Al5Ni2Co2Rh [P4/mmm] by DFT-r2SCAN => C33 264.8 GPa, C44 142.9 GPa, Poisson's ratio ν_H in the Hill approximation 0.270, longitudinal acoustic velocity (polycrystalline average) 7.075 km s⁻¹, speed of sound (shear waves, polycrystal) 3.974 km s⁻¹, Debye temperature from elastic constants 577.1 K
ZnAu2PdY4 [R-3m], fixed Y4PdCu2Zn cell by DFT-r2SCAN => C33 169.0 GPa, C44 37.24 GPa, Poisson's ratio ν_H in the Hill approximation 0.340, longitudinal acoustic velocity (polycrystalline average) 4.249 km s⁻¹, speed of sound (shear waves, polycrystal) 2.095 km s⁻¹, Debye temperature from elastic constants 252.2 K
Mg4Bi2N [I4/mmm] by DFT-PBEsol => C33 101.1 GPa, C44 7.09 GPa, Poisson's ratio ν_H in the Hill approximation 0.368, longitudinal acoustic velocity (polycrystalline average) 3.650 km s⁻¹, speed of sound (shear waves, polycrystal) 1.667 km s⁻¹, Debye temperature from elastic constants 205.5 K
In2CdO4 [P-42m] by DFT-PBEsol => C33 79.86 GPa, C44 28.64 GPa, Poisson's ratio ν_H in the Hill approximation 0.375
CsRbBr2Cl4 [R-3m] by DFT-HSE06 => C33 27.84 GPa, C44 4.13 GPa, Poisson's ratio ν_H in the Hill approximation 0.313, longitudinal acoustic velocity (polycrystalline average) 2.213 km s⁻¹, speed of sound (shear waves, polycrystal) 1.154 km s⁻¹, Debye temperature from elastic constants 118.9 K
RhLaP [P6_3/mmc] by DFT-r2SCAN => C33 160.7 GPa, C44 35.25 GPa, Poisson's ratio ν_H in the Hill approximation 0.353, longitudinal acoustic velocity (polycrystalline average) 4.894 km s⁻¹, speed of sound (shear waves, polycrystal) 2.329 km s⁻¹, Debye temperature from elastic constants 284.4 K
ordered Ta0.4Nb0.6 [I4/mmm], fixed Ta2Mo3 cell by DFT-PBEsol => C33 361.3 GPa, C44 46.33 GPa, Poisson's ratio ν_H in the Hill approximation 0.402, longitudinal acoustic velocity (polycrystalline average) 5.024 km s⁻¹, speed of sound (shear waves, polycrystal) 2.030 km s⁻¹, Debye temperature from elastic constants 271.0 K; vs experiment: unstrained Ta0.4Nb0.6 (alloy, Im-3m): Debye temperature = 260 K
Ni4Ti3 [I4/mmm], fixed Ti3Pd4 cell by DFT-PBEsol => C33 94.42 GPa, C44 45.04 GPa, Poisson's ratio ν_H in the Hill approximation 0.217, longitudinal acoustic velocity (polycrystalline average) 4.214 km s⁻¹, speed of sound (shear waves, polycrystal) 2.533 km s⁻¹, Debye temperature from elastic constants 337.0 K
MgCa4Sr [P4/mmm] by DFT-r2SCAN => C33 18.78 GPa, C44 16.90 GPa, Poisson's ratio ν_H in the Hill approximation 0.326, longitudinal acoustic velocity (polycrystalline average) 3.921 km s⁻¹, speed of sound (shear waves, polycrystal) 1.991 km s⁻¹, Debye temperature from elastic constants 192.1 K
GaPd5Zr [P4/mmm] by DFT-PBEsol => C33 246.8 GPa, C44 84.74 GPa, Poisson's ratio ν_H in the Hill approximation 0.316, longitudinal acoustic velocity (polycrystalline average) 5.124 km s⁻¹, speed of sound (shear waves, polycrystal) 2.659 km s⁻¹, Debye temperature from elastic constants 353.3 K
Li2V2SeTe3 [P3m1], at 4 GPa by DFT-PBEsol => C33 112.8 GPa, C44 48.35 GPa, Poisson's ratio ν_H in the Hill approximation 0.246, longitudinal acoustic velocity (polycrystalline average) 4.619 km s⁻¹, speed of sound (shear waves, polycrystal) 2.681 km s⁻¹, Debye temperature from elastic constants 334.6 K
Pd4Au [I4/mmm] by DFT-r2SCAN => C33 203.7 GPa, C44 66.99 GPa, Poisson's ratio ν_H in the Hill approximation 0.396, longitudinal acoustic velocity (polycrystalline average) 4.155 km s⁻¹, speed of sound (shear waves, polycrystal) 1.723 km s⁻¹, Debye temperature from elastic constants 233.1 K
Cu3CoSc4 [P4/mmm] by DFT (LDA) => C33 159.2 GPa, C44 50.33 GPa, Poisson's ratio ν_H in the Hill approximation 0.332, longitudinal acoustic velocity (polycrystalline average) 5.475 km s⁻¹, speed of sound (shear waves, polycrystal) 2.744 km s⁻¹, Debye temperature from elastic constants 368.4 K
PbBaF6 [R-3] by DFT-PBEsol => C33 105.2 GPa, C44 15.23 GPa, longitudinal acoustic velocity (polycrystalline average) 3.227 km s⁻¹, speed of sound (shear waves, polycrystal) 1.878 km s⁻¹, Debye temperature from elastic constants 251.5 K
SnAg2Cl6 [R-3] by rev-vdW-DF2 => C33 24.67 GPa, C44 7.05 GPa, Poisson's ratio ν_H in the Hill approximation 0.295, longitudinal acoustic velocity (polycrystalline average) 2.719 km s⁻¹, speed of sound (shear waves, polycrystal) 1.466 km s⁻¹, Debye temperature from elastic constants 168.5 K
CaLa5S8 [I-4] by DFT-PBEsol => C33 138.9 GPa, C44 35.35 GPa, Poisson's ratio ν_H in the Hill approximation 0.283, longitudinal acoustic velocity (polycrystalline average) 5.052 km s⁻¹, speed of sound (shear waves, polycrystal) 2.779 km s⁻¹, Debye temperature from elastic constants 326.0 K